crystal; symmetry; theory; result
Ba2Pt(OH)8; Pbca; r²SCAN + SOC; "spin splitting of the valence band 0.00 meV; spin-splitting coefficient α_VB 0.00 eV Å; magnitude of the conduction-band spin splitting 0.00 meV; spin-splitting parameter α of the conduction band 0.00 eV Å"
CaIrZnSn; C2/m; DFT-r2SCAN; worst-axis resistivity scaling figure of merit ρ_0 × λ 33.1 ×10⁻¹⁶ Ω m²
Pd3Au3Al; Cmmm; DFT-r2SCAN; "interband part of Im ε(ω) at a photon energy of 0.5 eV 66; interband part of Im ε(ω) at a photon energy of 0.75 eV 35; interband part of Im ε(ω) at a photon energy of 1 eV 27; interband part of Im ε(ω) at a photon energy of 1.25 eV 21; interband part of Im ε(ω) at a photon energy of 1.5 eV 20; interband part of Im ε(ω) at a photon energy of 2 eV 15"
CeAsO3; P21/c; r²SCAN+U; "separation of the two highest valence bands in the VBM spin channel 0.00 eV; absolute VBM↑–VBM↓ separation 1.49 eV"
SrSnOSe; Pnma; r²SCAN + SOC; r²SCAN bandgap including SOC 1.75 eV
HfTiN2; P63/mmc; DFT-r2SCAN; "perceptual lightness L* 84; CIE a* -1; CIELAB b* 10; metric chroma C*_ab 10"
Ni14IrZn; Amm2; DFT-r2SCAN; "Ir magnetic moment 0.48 μ_B; Zn magnetic moment -0.03 μ_B"
TiV6Fe2; C2/m; DFT-r2SCAN; "Bader volume averaged over Ti sites 10.3 Å3; Bader volume averaged over V sites 12.3 Å3; Bader volume averaged over Fe sites 15.9 Å3"
Sc4FeIr3; I4/mmm; DFT-r2SCAN; "nearest-neighbour Sc–Ir distance 2.77 Å; nearest-neighbour Sc–Fe distance 2.79 Å"
RaCu2O4; I41/a; DFT-r2SCAN; "ab-plane effective electron mass 7.7 mₑ; effective electron mass in the c direction 15 mₑ"
Hf4C2AsSe; P-6m2; DFT-r2SCAN; compression modulus 175 GPa
antiperovskite PdCu3N; -; DFT-r2SCAN; compression modulus 181 GPa